When MgAg₂Al₂ (C2/m, #12) (under biaxial strain of +2.4% in the (001) plane) is calculated with HSE06 (remark: doubtful), the energy relative to the unstrained cell is 7.982 meV/atom.
We ran HISS on B2 MnZn (Pm3̄m, #221) (lattice parameters set to MnAl values) and found that its net magnetic moment is 2.11 μB/atom.
When A15 Cr₃Si ((111) plane strained biaxially by -3%, remaining dimensions unchanged) is calculated with PET-OMAD-S (machine-learned potential), the energy relative to the unstrained cell is 39.67 meV/atom and the mean in-plane stress, positive in tension is -20.78 GPa.
We ran r2SCAN on SnGe₃Si₆ (I4̄m2, #119) (remark: without LO-TO splitting) and found that its highest zone-center phonon frequency is 471 cm-1.